Calculated properties

* single W adatom on monolayer h-BN: rev-vdW-DF2 (remark: the same calculation in r2SCAN+rVV10 missed its lab check on metal adatoms) adatom adsorption energy E_ads (gas-phase atom as zero, negative if bound) -0.353 eV
* single Cu atom adsorbed on a pseudomorphic Pt bilayer on Ru(0001): GGA-PBEsol (remark: the same calculation in r2SCAN+rVV10 missed its lab check on metal adatoms; the added element's arrangement is assumed) adatom adsorption energy E_ads (gas-phase atom as zero, negative if bound) -3.495 eV
* single Cu atom adsorbed on a pseudomorphic Ta bilayer on Mo(110): GGA-PBEsol (remark: the same calculation in r2SCAN+rVV10 missed its lab check on metal adatoms; the added element's arrangement is assumed) adatom adsorption energy E_ads (gas-phase atom as zero, negative if bound) -4.015 eV
* single Mo atom adsorbed on a pseudomorphic Nb bilayer on Ta(110): RPBE (remark: the same calculation in r2SCAN+rVV10 missed its lab check on metal adatoms; the added element's arrangement is assumed) adatom adsorption energy E_ads (gas-phase atom as zero, negative if bound) -4.196 eV
* single carbon adatom on bare TiN(111) ending in Ti: r²SCAN+rVV10 (remark: not checked against measurements; the program warned about an electronic state; the slab's magnetism may be an artefact) adatom adsorption energy E_ads (gas-phase atom as zero, negative if bound) -7.736 eV
* single adsorbed iridium atom on (110)-oriented tungsten strained 1.5% in biaxial tension: RPBE (remark: the same calculation in r2SCAN+rVV10 missed its lab check on metal adatoms) adatom adsorption energy E_ads (gas-phase atom as zero, negative if bound) -7.120 eV
* a single Cu adatom on one layer of pseudomorphic Pd on Cu(111): r²SCAN+rVV10 (remark: this method missed its lab check on metal adatoms; the adatom is metastable, as it's lower once it enters or rearranges the surface; the adatom is partly embedded, or the surface buckles under it; the added element's arrangement is assumed) adatom adsorption energy E_ads (gas-phase atom as zero, negative if bound) -3.236 eV
* single molybdenum adatom on iridium (111) subjected to 3% in-plane biaxial compression: GGA-PBEsol (remark: the same calculation in r2SCAN+rVV10 missed its lab check on metal adatoms) adatom adsorption energy E_ads (gas-phase atom as zero, negative if bound) -5.361 eV
* Zr monomer on Co(0001): RPBE (remark: the same calculation in r2SCAN+rVV10 missed its lab check on metal adatoms) adatom adsorption energy E_ads (gas-phase atom as zero, negative if bound) -5.683 eV
* single Ir adatom on H-terminated Si(111) (one H per surface Si atom): GGA-PBEsol (remark: the same calculation in r2SCAN+rVV10 missed its lab check on metal adatoms; it lies within the top layers, so is no ordinary adatom) adatom adsorption energy E_ads (gas-phase atom as zero, negative if bound) -6.705 eV
* single H atom adsorbed on monolayer WSe₂: HSE06+D3(BJ)//r²SCAN+rVV10 (remark: not checked against measurements) adatom adsorption energy E_ads (gas-phase atom as zero, negative if bound) -0.918 eV
* F monomer on Ag(111): GGA-PBEsol (remark: not checked against measurements) adatom adsorption energy E_ads (gas-phase atom as zero, negative if bound) -3.839 eV